1. Ti5W (space group P-1): HSE (remark: without LO-TO splitting) top optical phonon 269 cm⁻¹
2. Ti4NbC4 (space group I4/m): HSE (remark: without LO-TO splitting) top optical phonon 691 cm⁻¹
3. Sc3GeSe2 (space group Immm), under uniaxial strain of -1.5% in the [100] direction: MACE-MPA-0 (machine-learned potential) (remark: without LO-TO splitting) top optical phonon 230 cm⁻¹
4. BAl2P2Sb (space group P3m1): GGA-PBEsol (remark: without LO-TO splitting) top optical phonon 672 cm⁻¹
5. AgNCO (space group Cmcm), +2% biaxial strain parallel to (100), zero out-of-plane strain: r²SCAN+D3(BJ) (remark: without LO-TO splitting) top optical phonon 2174 cm⁻¹
6. YScAl6 (space group P-6m2): GGA-PBEsol (remark: without LO-TO splitting) top optical phonon 329 cm⁻¹
7. RuPdP (space group F-43m): PET-OMAD-S (machine-learned potential) (remark: without LO-TO splitting) top optical phonon 338 cm⁻¹
8. NaZrAsO5 (space group C2/c): HSE (remark: without LO-TO splitting) top optical phonon 941 cm⁻¹
9. BeHg4Se5 (space group I-4): PET-OMAD-S (machine-learned potential) (remark: without LO-TO splitting) top optical phonon 445 cm⁻¹
10. In4P2AsSb (space group P3m1), under biaxial strain of -2% in the (0001) plane: GGA-PBEsol (remark: without LO-TO splitting) top optical phonon 318 cm⁻¹
11. CMo2 (space group P-3m1), under biaxial strain of +0.75% in the (10-10) plane: r²SCAN (remark: without LO-TO splitting) top optical phonon 600 cm⁻¹
12. CsH2N (space group Cm), +2% biaxial strain parallel to (100), zero out-of-plane strain: PET-MAD-S 1.6 (machine-learned potential) (remark: doubtful: it relaxed to a cell whose proportions differ from the given one's by over 8%; without LO-TO splitting) top optical phonon 3436 cm⁻¹
13. Ba4AsCl5 (space group Immm): GGA-PBEsol (remark: without LO-TO splitting) top optical phonon 185 cm⁻¹
14. Au2In2SnSb (space group R3m): r²SCAN (remark: without LO-TO splitting) top optical phonon 130 cm⁻¹
15. Ca2NI (space group P63/mmc), +1% biaxial strain in the (10-10) plane: GGA-PBEsol (remark: without LO-TO splitting) top optical phonon 459 cm⁻¹
16. InGa2NAs2 (space group Imm2): PET-OMAD-S (machine-learned potential) (remark: without LO-TO splitting) top optical phonon 438 cm⁻¹